First-principles data

formula; symmetry; system; theory; remark; result
MoN6Nb2Zr2; Cmcm; -; r2SCAN meta-GGA; -; net magnetic moment μ 0.00 μ_B/atom
InAsSe; Pnma; -; r2SCAN+rVV10; -; "BTE-calculated LTC along the a axis at 300 K using r2SCAN 4.16 W/m·K; lattice thermal cond. κ_latt ∥ b (T = 300 K, r2SCAN, Boltzmann eq.) 10.87 W/m·K; r2SCAN BTE lattice thermal conductivity along c at 300 K 0.93 W/m·K; thermal-conductivity-weighted median phonon mean free path at 300 K from r2SCAN BTE calculations 47.6 nm; isotope-pure κph at T = 300 K, averaged over directions (BTE, r2SCAN) 5.36 W/m·K; four-phonon contribution to the total scattering rate of heat-carrying phonons at 300 K (BTE, r2SCAN) 10.0 %"
zircon-type O4PSc; -; -; r2SCAN+rVV10; -; "G-modulus 91 GPa; modulus of elasticity in tension 233 GPa"
full-Heusler Fe2HfSi; -; -; r2SCAN meta-GGA; -; ΔEf -0.33 eV/atom
Ga3Ni8Ti; P2/m; -; r2SCAN meta-GGA; -; atomic volume 11.5 Å³ per atom
Cu2S4SbTl; C2221; -; HSE06 hybrid DFT; -; atomic volume 22.1 Å³ per atom
As2CaO6; P-31m; temperature: 300; HSE06 hybrid DFT; -; "HSE06 BTE lattice thermal conductivity κL in the best-conducting direction at 300 K 23.18 W/m·K; Tr(κL)/3 of the isotope-pure crystal at 300 K from the phonon Boltzmann equation with HSE06 18.14 W/m·K; fraction of the scattering of heat-carrying phonons arising from four-phonon (4ph) processes in an HSE06 Boltzmann transport calculation at 300 K 4.0 %; Λ at κ_cum/κL = 0.5 (HSE06 phonon BTE, 300 K) 39.1 nm; a-axis lattice thermal conductivity at 300 K (BTE, HSE06) 23.18 W/m·K; HSE06 phonon thermal conductivity in the b direction at 300 K from Boltzmann transport theory 23.18 W/m·K"
As2CaGa2; R-3m; -; r2SCAN+rVV10; -; bulk modulus B 64 GPa
Ga2N4SnZn; P-42m; temperature: 300, grain: 20; Boltzmann equation in the hybrid HSE06; -; "average κL at 300 K (HSE06, BTE) 77.38 W/m·K; phonon thermal conductivity κph in the direction where it is lowest, from the Boltzmann equation with HSE06 at 300 K 76.73 W/m·K; max/min LTC anisotropy at 300 K (DFT-HSE06 + BTE) 1.01; mean relative phonon linewidth at 300 K (BTE, HSE06) 0.28 %; off-diagonal fraction κOD/κL at 300 K from phonon Boltzmann transport at the HSE06 level 0.22 %; HSE06 mean lattice thermal conductivity κ_lat at 300 K including boundary scattering in 20 nm grains 11.1 W/m·K"
C2GaKN4; I4/mcm; -; r2SCAN meta-GGA; -; calculated bandgap 3.44 eV
BiInS; C2/m; -; r2SCAN+rVV10; -; atomic volume 29.9 Å³ per atom
MoO6Sc3; R-3; -; r2SCAN+U; -; min. optical phonon freq. (Γ point) 140 1/cm
Ba4GePd2; I-42d; -; r2SCAN meta-GGA; -; ΔEf -0.55 eV/atom
Ir4LiO24Sm9; I41; -; r2SCAN meta-GGA; 4f moments left out; net magnetic moment μ 0.00 μ_B/atom
Be4STe4Zn; R3m; -; HSE06 hybrid DFT; -; net magnetic moment μ 0.00 μ_B/atom
Ba3MgS3Te2; P21; -; r2SCAN+rVV10; -; "G-modulus 13 GPa; modulus of elasticity in tension 31 GPa"
Ba4CsNb3O18SrTa3; Pmm2; -; r2SCAN meta-GGA; -; "reflectivity difference ΔR between polarisations at λ = 633 nm 8 points; red-green coordinate a* minus yellow-blue coordinate b* 40"
ordered GaSe0.75S0.25; P63/mmc; -; r2SCAN+rVV10; -; "G-modulus 20 GPa; modulus of elasticity in tension 50 GPa"
Al6Au2Pt; Immm; -; r2SCAN meta-GGA; -; "optical transmission window width above the lowest-energy plasmon 0.00 eV; hyperbolic bandwidth 0.00 eV; chroma C* 65; CIELAB lightness 89; a* (CIE 1976 L*a*b*) -5; CIE b* 65"
double perovskite AlO6Sr2Ta; -; -; MPB, on r2SCAN with the gap of HSE06; -; lower wavelength bound of a waveguide's anomalous-dispersion regime 589 nm
Al3B4LaO12; R32; temperature: 300, grain: 20; Boltzmann equation in the hybrid HSE06; -; "average κL at 300 K (HSE06, BTE) 8.64 W/m·K; phonon thermal conductivity κph in the direction where it is lowest, from the Boltzmann equation with HSE06 at 300 K 7.76 W/m·K; max/min LTC anisotropy at 300 K (DFT-HSE06 + BTE) 1.17; mean relative phonon linewidth at 300 K (BTE, HSE06) 1.10 %; off-diagonal fraction κOD/κL at 300 K from phonon Boltzmann transport at the HSE06 level 7.00 %; HSE06 mean lattice thermal conductivity κ_lat at 300 K including boundary scattering in 20 nm grains 4.5 W/m·K"
ordered Cs2.5Rb0.5InBiAs(001) surface; Cm; -; r2SCAN+rVV10; may be polar; E_surf 0.26 J/m²
La4Ti2W7O27; Cmmm; -; r2SCAN meta-GGA; -; calculated bandgap 0.00 eV
AlIr4Sc2Zn; P4/mmm; -; r2SCAN meta-GGA; -; net magnetic moment μ 0.00 μ_B/atom